Task: estimate the GFN1-xTB (tight binding) result for monoclinic Ti5S8 [No. 12] (+2.4% biaxial strain in the (001) plane) (remark: doubtful: it relaxed to a cell whose proportions differ from the given one's by over 8%).
Answer: volume 18.4 Å³/atom

Q: What does RPBE give for monoclinic SnSiO4 [No. 5] (+3% uniaxial strain along [001])?
A: The calculated smallest direct gap is 3.123 eV.

Q: What does PBEsol+D3 give for In4SeS3 [P1] (-0.75% biaxial strain in the (001) plane)?
A: The hole mass (harmonic mean over directions) is 0.332 m_e.

Q: What does rigid-ion Morse (force field) give for orthorhombic Mg2Zn3O5 [No. 44] (+0.5% biaxial strain in the (010) plane)?
A: The volume is 11.9 Å³/atom.

Q: What does SevenNet-0 (machine-learned potential) give for hexagonal YNbInC [No. 186]?
A: The lowest optical phonon at the zone centre (negative if imaginary) is 41.44 cm⁻¹.

Q: What does DFT (LDA) give for RuCoGa2 [P4/mmm]?
A: The density of states at the Fermi level is 0.498 states/eV per atom and the mean Fermi velocity is 4.100 10⁵ m/s.

Q: What does DFT-PBEsol give for rhombohedral TaNb2MoCo8 [No. 160] (remark: doubtful)?
A: The magnetic moment is 0.05 μB/atom.

Q: What does PET-MAD-S 1.6 (machine-learned potential) give for Cs2Pb2Cl3I3 [P-4m2] (remark: without LO-TO splitting)?
A: The highest zone-center phonon is 219 cm-1.

Task: estimate the DFT-HSE06 result for orthorhombic FeSeS [No. 31] (+2.4% biaxial strain in the (100) plane, other dimensions held).
Answer: calculated smallest direct gap 2.011 eV

In experiments on InSb (F-43m), the bulk modulus is 46.9 GPa (298 K, adiabatic).
Task: estimate the DFT (LDA) result for wurtzite indium monoantimonide.
Answer: bulk modulus 46 GPa

Q: What does rev-vdW-DF2 give for rhombohedral TiZrCN [No. 160]?
A: The density of states within about 0.2 eV of the Fermi level is 0.311 states/eV per atom and the mean Fermi velocity is 6.505 10⁵ m/s.

Q: What does DFT-PBE give for trigonal Ag2PbGeO4 [No. 164] (at 4 GPa)?
A: The density of states within about 0.2 eV of the Fermi level is 0.412 states/eV per atom.